DFT results

4H-CdI2, two-dimensional (2D) nanosheet, 2-layer-thick film by DFT (LDA) → cleavage energy Ecl 0.13 J/m2
Ge3C5 [P-43m] by rSCAN → volume per atom 10.2 Å³ per atom
PbS (11-20) [P6_3mc], 4.1 Å thick film by DFT-PBEsol → E_vac − E_CBM 3.33 eV [experiment: PbS (Fm-3m): electron affinity 4.6 eV (300 K)]
CdHgZnTe3 [Cm] by DFT-PBE → ΔEf -0.34 eV/atom
NiAs-type SnCu, neutral Cu monovacancy (V_Cu), copper-rich, 32 atoms/cell by DFT-r2SCAN (remark: doubtful: it includes the strain energy of another functional's geometry) → E_f 0.35 eV
ordered Zr0.5Hf0.5O2 (100) [I-4m2], 8.0 Å thick film by DFT-PBEsol (remark: doubtful: it includes the strain energy of another functional's geometry) → γ_surf 1.01 J/m2
BaSrTi2O6 [Cm], P substituting for O (site 3 of 4), 8.33% P by DFT-PBEsol (remark: doubtful) → calculated largest eigenvalue gap in the neighborhood of the Fermi level 0.794 eV [experiment: Ba0.5Sr0.5TiO3 (alloy, Pm-3m): optical gap 3.96 eV (film)]
LiIr (11-20) [P-6m2], 5.3 Å thick film by DFT-PBEsol → average distance from each atom to its closest neighbor 2.530 angstrom, film thickness (nucleus to nucleus) 4.889 angstrom, closest atom–atom distance 2.414 angstrom